pyrite-type zinc diselenide(2 1 0) surface (Pa-3) | the study of adsorption in HSE06 (starting from r²SCAN's structures) | adsorption energy of CO by HSE06: -0.33 eV
BaSrZrSnO6 (F-43m), start: r²SCAN | G0W0 from r²SCAN | least direct gap by G0W0 from r2SCAN: 6.63 eV | excess of the least direct gap over the band gap by G0W0 from r2SCAN: 0.00 eV
cadmium metagermanate ilmenite(0001) surface | HSE06, as a correction to r²SCAN+rVV10 | ionisation energy by HSE06: 6.46 eV | electron affinity by HSE06: 3.03 eV
VMnB3(0 1 0) surface (Cmcm) | DFT-r2SCAN (remark: on (010), O next to Mn, H to B and Mn) | barrier to splitting adsorbed H2O in r2SCAN: 0.86 eV | barrier to splitting gaseous H2O in r2SCAN: 0.40 eV | transition-state energy for splitting H2O in r2SCAN: 0.4 eV
Co2GaSn (Fm-3m) | DFT-r2SCAN | largest atomic moment: 0.89 μB | magnetisation: 0.33 T | size of the spin polarisation at Fermi level: 19 % | lead of parallel spins over the best other order: 57 meV per magnetic atom
SrTi2Nb2O6 (P4/mmm) | DFT-r2SCAN | energy of formation: -2.87 eV/atom
CaSb4Te7 (P-3m1) | DFT-HSE06 | computed least direct gap: 0.46 eV | computed band gap with spin-orbit coupling: 0.06 eV
Ni47RhGe16 (I4/mmm) | DFT-r2SCAN | density: 9.41 g/cm³ | energy above competing phases: 6 meV/atom | cohesive energy: 4.71 eV/atom | states at Fermi level: 0.49 per eV per atom
ErPd3Zn2 (P63/mmc) | DFT-r2SCAN | density: 10.30 g/cm³ | energy above competing phases: 5 meV/atom | states at Fermi level: 0.46 per eV per atom
AcNi2Ge (Pnma) | DFT-r2SCAN | volume: 18.3 Å³/atom
LaSeS (P21/c), La vacancy | a hydrogen-like model (on r²SCAN's band mass) (remark: a hydrogen-like estimate) | defect's acceptor level by HSE06, above the valence-band top: 0.00 eV | defect's deepest level by HSE06, from the nearer band edge: 0.04 eV
Ni2Co3O8 (Imm2), (103) surface | DFT-r2SCAN (remark: may be polar) | surface energy: 1.42 J/m2
SrTeO4 (strontium tellurate) (Pbcn) | DD-r²SCANH with spin-orbit coupling | excess of the least direct gap over the band gap by DD-r2SCANH: 0.01 eV
SnSi7 (P-43m) | DFT-r2SCAN | net moment: 0.00 μB/atom
Ba3NiO4 (R-3c) | r²SCAN+rVV10 (remark: the magnetic order is undecided) | net moment: 0.25 μB/atom
Mg3Fe3(AsO4)4(1 0 0) surface (P21/c) | r²SCAN+U | adsorption energy of H on an anion: -0.65 eV
corundum-type Mg4Ta2O9 (P-3c1) | r²SCAN+rVV10 | energy of formation: -3.14 eV/atom
Ta6Nb5Rh (Immm) | DFT-r2SCAN | net moment: 0.00 μB/atom
antiferrodistortive STO | DFT-r2SCAN | density: 5.12 g/cm³ | energy above competing phases: -46 meV/atom | cohesive energy: 6.44 eV/atom; vs experimental value: SrTiO3 (Pm-3m): density = 5.13 g/cm³ (synthetic)
K2BaSnTe4 (I-42m) | DFT-HSE06 | volume: 38.4 Å³/atom
ErPt2Si2 (I4/mmm) | DFT-r2SCAN | energy of formation: -1.08 eV/atom
TaAlGe (P3212) | DFT-r2SCAN | shear modulus: 101 GPa | Young's modulus: 249 GPa
BaZrN2 (P4/nmm) | DFT-HSE06 | scattering efficiency of the strongest Raman line above 50 cm⁻¹ in HSE06: 507.2 10⁻⁹ per cm and steradian | scattering efficiency of all the Raman lines above 50 cm⁻¹, longitudinal ones aside, in HSE06: 1982.7 10⁻⁹ per cm and steradian | share of the strongest Raman line in the spectrum's area, in HSE06: 26 % | highest vibration at Γ, without the longitudinal shift, in HSE06: 727 cm⁻¹
MgBeSn2P4(1 0 1) surface (I-4) | r²SCAN+rVV10 (remark: may be polar) | surface energy: 1.16 J/m2
HfMoN2 (P63/mmc), Va_N⁰ defect | DFT-r2SCAN | change of the net moment by a vacancy: 0.00 μB
LiHg2GaS4 (I-42m) | r²SCAN+rVV10 | net moment: 0.00 μB/atom
rocksalt zirconium monocarbide, dilute solid solution of magnesium | DFT-r2SCAN | heat of solution of Mg: 2.67 eV | heat of solution of Mg at saturation: 2.67 eV | change of volume by one atom of Mg: -0.6 Å³
RbEuAsSe3 (P21/c) | r²SCAN+rVV10 | energy of formation: -1.26 eV/atom
RbNiAsO4(0001) surface (R-3) | r²SCAN+U | surface energy: 0.14 J/m2
MnCo8 (I4/mmm) | DFT-r2SCAN | elongation of the equilibrium shape: 1.06 | flatness of the equilibrium shape: 1 | share of the equilibrium shape on its main form of face: 33 % | mean surface energy of the equilibrium shape: 2.45 J/m² | formation energy of a 5 nm particle: 0.207 eV per atom | sphericity of the equilibrium shape: 0.96
Dy3Hg5Tl (P63/mcm) | DFT-r2SCAN | energy of formation: -0.48 eV/atom
double perovskite strontium aluminum tantalate (Fm-3m) | an optimally tuned hybrid (PBE-based) | tuned share of exact exchange at short range: 27.2 % | spread of the Wannier function that it's tuned on: 1.18 Å²